Compound; Space group; Case; Method; Remark; Result; expt.
C8H6N2O2Te4; P-1, No. 2; -; HSE06+D3(BJ); -; density of states within about 0.4 eV of the Fermi level 0.069 states/eV per atom; -
B1 InN; -; under 1 GPa pressure; DFT-PBEsol; -; "longitudinal speed of sound in a polycrystal 6.163 km/s; transverse speed of sound in a polycrystal 3.523 km/s; elastic Debye temperature 502.2 K; density of states within about 0.2 eV of the Fermi level 0.027 states/eV per atom"; InN (P63mc) at ambient pressure: Debye temperature 674 K (300 K)
HfZrV6Ge4; Amm2; +2.4% biaxial strain in the (001) plane, other dimensions held; DFT-PBEsol; doubtful: the average over energy may be far from the value at the Fermi level itself, and can even change the other way; density of states within about 0.4 eV of the Fermi level 0.637 states/eV per atom; -
elpasolite Cs2NaScCl6; -; -; PBEsol+U+D3(BJ); doubtful; hole mass (harmonic mean over directions) 1.531 m_e; -
InAlS3; P63/mmc, No. 194; -2% (10-10) biaxial strain; DFT-PBEsol; -; lowest optical phonon at the zone centre (negative if imaginary) 47.21 cm⁻¹; -
FeCoNi5; R3m, No. 160; -; DFT-r2SCAN; -; net magnetic moment 1.15 μB per atom; -
LaFeSi2; Cmcm; -; SevenNet-l3i5 (machine-learned potential); -; volume 18.1 Å³ per atom; -
In3Ag2Co2Sb3; P3m1, No. 156; under uniaxial strain of -3.6% in the [1-100] direction; DFT-r2SCAN; -; "lattice constant a 4.099 Å; lattice constant c 14.20 Å; density 8.196 g/cm³; mean distance to the nearest neighbour 2.652 Å; shortest distance from In to its first shell of neighbours 2.603 Å; longest distance from In to its first shell of neighbours 3.188 Å"; -
Cd3STe2; Imm2, No. 44; -; DFT-PBEsol; -; "shear modulus (Hill average) 15.01 GPa; Young's modulus (Hill average) 40.69 GPa; Poisson's ratio (Hill average) 0.355; longitudinal speed of sound in a polycrystal 3.451 km/s; transverse speed of sound in a polycrystal 1.635 km/s"; -
CaCuBi; Pnma, No. 62; -; PBEsol+D3; doubtful: it includes the strain energy of another functional's geometry; energy relative to the P63/mmc structure -5.32 meV/atom; -
LaScGeN2O2; P3m1, No. 156; -; DFT-PBEsol; without LO-TO splitting; highest zone-center phonon frequency 972 cm⁻¹; -
Ga5N4As; R3m, No. 160; -; DFT-r2SCAN; -; "density 5.976 g/cm³; mean distance to the nearest neighbour 1.994 Å; lattice constant a 3.326 Å; lattice constant c 41.72 Å; mean distance from the As site to its 4 nearest neighbours 2.331 Å"; -
Hg3ZnSTe3; R3m, No. 160; under +3.6% shear between [11-20] and [0001]; evGW@r2SCAN; -; calculated smallest direct gap 0.385 eV; -
HfZr3Mo2Si4; Imma, No. 74; -; DFT-PBEsol; -; volume 16.6 Å³ per atom; -
Sr2CuMnO3Se; P4/nmm; -; PBEsol+DMFT; -; "largest lasting moment of a d shell in the paramagnet 3.848 μB; largest instantaneous moment of a d shell 3.932 μB"; -
Lu2Hf2O7; C2/m, No. 12; -; DFT-PBEsol; -; mean electron effective mass 0.46 electron masses; -
Mo3Ru3Ga2; R3m, No. 160; +3% (0001) biaxial strain; DFT-HSE06; -; "density of states within about 0.2 eV of the Fermi level 0.142 states/eV per atom; energy relative to the unstrained cell 34.16 meV/atom; mean in-plane stress, positive in tension 12.25 GPa"; -
CaS2; C2/c, No. 15; -; MACE-MPA-0 (machine-learned potential); -; formation energy -1.33 eV per atom; -
ErFeGa5; P4/mmm, No. 123; -; HSE03; -; calculated band gap 0.00 eV; -
Cd3CaO4; Cmmm, No. 65; +1% (001) biaxial strain; B1WC; -; calculated smallest direct gap 1.346 eV; -
Ni2Ag2In5Bi; P3m1, No. 156; -1.5% (0001) biaxial strain; BEEF-vdW; -; calculated band gap 0.00 eV; -
Co6Sn5Al; Cmmm, No. 65; -; MACE-MPA-0 (machine-learned potential); -; formation energy 0.04 eV per atom; -
Ta2Pd2AlIn; P-4m2, No. 115; -; DFT-HSE06; -; "elastic constant C33 238.1 GPa; elastic constant C44 85.29 GPa; Poisson's ratio (Hill average) 0.305; longitudinal speed of sound in a polycrystal 4.970 km/s; transverse speed of sound in a polycrystal 2.632 km/s; elastic Debye temperature 329.2 K"; -
Fe4CoGa5; P4/mmm, No. 123; -; DFT-PBEsol; -; formation energy -0.19 eV per atom; -